When B2BeCuMo (I-4m2, no. 119) is calculated with derived from VASP (r²SCAN) and from harmonic phonons (PBEsol), the ρc_v (PBEsol, harmonic, 298 K) is 3.34 MJ/(m³·K).

When Ba3Si2O4Te3 (R3m) is calculated with r²SCAN with independent particles and HSE06's gap, at long wavelengths, the long-wavelength birefringence in the independent-particle approximation is 0.095 and the zero-frequency IPA refractive index n(0) is 2.16.

When HgK6Te4 (P63mc, no. 186) is calculated with r²SCAN+rVV10, the total (electronic + ionic) dielectric constant is 7.8.

We ran r²SCAN+rVV10 on AsF5Tl2 (Fmm2, no. 42) and found that its volume is 18.4 A^3/atom.

We ran at 0 K, r²SCAN on BaH6IrK (F-43m, no. 216) and found that its largest clamped electro-optic coefficient is 6.43 pm/V, its max. n³r^S is 39.1 pm/V and its clamped n³r/ε in the optimal direction (ε parallel to the applied field) is 5.28 pm/V.

We ran r²SCAN+rVV10 with independent particles and r²SCAN+rVV10's gap, at long wavelengths on demicheleite-(Cl) (BiSCl) (Pnma) and found that its long-wavelength birefringence in the independent-particle approximation is 0.237 and its zero-frequency IPA refractive index n(0) is 2.77.

When LiBiF4 (I41/a) (temperature: 300) is calculated with Boltzmann equation in PET-MAD, on a structure that the potential relaxed and DFT didn't, the relative coherence contribution to the lattice thermal conductivity at 300 K (BTE, machine-learned potential) is 25 %, the MLIP-BTE ratio of four-phonon to total scattering for heat-conducting modes at T = 300 K is 11 % and the phonon MFP at 50% of cumulative κ_L at 300 K from the Boltzmann transport equation with an MLIP is 15.9 nm.

We ran DFT-r2SCAN on Ba3Al2Ge2 (Immm) and found that its volume is 32.1 A^3/atom.

When AsSbTh (I4/mmm, no. 139) is calculated with DFT-PBEsol, the bulk resistivity at room temperature is 13.3 μΩ-cm.

When Mg3NiPt2Sn3 (P-62m, no. 189) is calculated with DFT-r2SCAN, the volume is 18.1 A^3/atom.

We ran DFT-PBEsol on B2 LiMg (Pm-3m, no. 221) and found that its resistivity of a square wire of width 8 nm at 300 K is 15.3 μΩ-cm and its phonon-limited mass resistivity at 300 K is 8.8 μΩ cm g/cm³.

We ran r²SCAN, for the best-conducting or the mean polarisation on C2Zn (P-3m1, no. 164) (wavelength: 633, thickness: 10) and found that its lowest plasmon energy (best-conducting or mean polarization) is 8.27 eV.

We ran DFT-HSE06 on BiCa2Te4Tl (Cmmm, no. 65) and found that its calculated minimum direct band gap is 1.03 eV.

Experimentally, MoS2 (P63/mmc) has a formation enthalpy of -276.1 kJ/mol (molybdenite, C7, 298.15 K). We ran DFT-r2SCAN on MoS2 (P63/mmc, no. 194) and found that its ΔE_f is -0.98 eV/atom.

When FeInLi2O4 (Pmm2, no. 25) is calculated with DFT-r2SCAN, the largest local moment is 3.62 Bohr magnetons, the saturation magnetization is 0.00 T and the E(lowest non-FM order) − E(FM) is -187 meV per magnetic atom.

We ran DFT-r2SCAN on BiNaS2 (R-3m, no. 166) and found that its ΔE_f is -0.88 eV/atom.

When BaHgO2 (R-3m, no. 166) is calculated with DFT-r2SCAN, the pressure coefficient of the mean refractive index is 12.56 10⁻³ per GPa, the maximum M_2 (longitudinal acoustic mode) is 7.98 10⁻¹⁵ s³/kg and the highest value of the Brillouin figure n⁷p²/(ρv) is 224.3 10⁻⁹ m² s/kg.

We ran DFT-r2SCAN on C2IrTi3 (P63/mmc, no. 194) and found that its volume is 11.9 A^3/atom.

We ran r²SCAN+rVV10 on Pt2RbSe3 (R-3m, no. 166) and found that its lowest directional κ_L at 300 K (r2SCAN, phonon BTE) is 0.71 W m-1 K-1, its proportion of κ_lat due to interband phonon tunnelling at 300 K (r2SCAN with vdW interactions) is 4 %, its average frequency-normalised phonon broadening at 300 K from r2SCAN including dispersion interactions is 0.9 %, its κ_L anisotropy (max/min) at 300 K from the r²SCAN phonon BTE is 5.27, its thermal-conductivity-weighted median phonon mean free path at 300 K from r2SCAN BTE calculations is 37.1 nm and its average lattice thermal conductivity κ_L at 300 K without isotope scattering (Boltzmann transport equation, r2SCAN) is 2.80 W m-1 K-1.

When MgCu2-type BaRh2 (wavelength: 633, thickness: 10) is calculated with DFT-PBEsol, the mean absorption cross section per unit volume of a small sphere in water at wavelengths from 700 to 1350 nm is 5.2 μm² per μm³ and the imaginary part of the interband dielectric function averaged over 800–2500 nm is 46.2.

When alpha-BaCu2S2 is calculated with DFT-r2SCAN, the mass density is 5.67 g/cm^3, the ΔE vs. competing phases is 3 meV per atom and the atomisation energy per atom is 4.26 eV/atom.

When BLi (P63/mmc, no. 194) is calculated with DFT-PBEsol, the bulk resistivity at room temperature is 12.8 μΩ-cm.

In the lab, O4PbW (I41/a) shows a highest zone-centre phonon of 905 cm⁻¹ (scheelite, single crystal, Raman, Ag mode). When tetragonal O4PbW is calculated with DFT-HSE06 (remark: without LO-TO splitting), the highest Γ-point phonon frequency is 943 cm^-1.

We ran DFT-PBE on Heusler Rh2ZrSn (Fm-3m) and found that its magnetic moment is 0.00 μB/atom.